First-principles data

Ruddlesden–Popper Cs₂SnI₄; DD-r2SCANH with spin-orbit coupling; DD-r²SCANH E_g(min. direct) − E_g(fundamental) 0.00 eV
ZnHfN2 (space group P3m1); DD-r2SCANH with spin-orbit coupling; DD-r²SCANH E_g(min. direct) − E_g(fundamental) 0.37 eV
Rb3YCl6 (space group P21/c); DD-r2SCANH with spin-orbit coupling; DD-r²SCANH E_g(min. direct) − E_g(fundamental) 0.09 eV
SrMg(CO₃)₂ (space group R3̄c); DD-r2SCANH with spin-orbit coupling; DD-r²SCANH E_g(min. direct) − E_g(fundamental) 0.06 eV
pyrochlore Lu2Ge2O7 (space group Fd-3m); DD-r2SCANH with spin-orbit coupling; DD-r²SCANH E_g(min. direct) − E_g(fundamental) 0.19 eV
cubic CsPbBr3 (space group Pm-3m); DD-r2SCANH with spin-orbit coupling; DD-r²SCANH E_g(min. direct) − E_g(fundamental) 0.00 eV
anti-Ruddlesden–Popper Ca4As2O (space group I4/mmm); DD-r2SCANH with spin-orbit coupling; DD-r²SCANH E_g(min. direct) − E_g(fundamental) 0.26 eV
MgIn2Te4 (space group I-4); DD-r2SCANH with spin-orbit coupling; DD-r²SCANH E_g(min. direct) − E_g(fundamental) 0.00 eV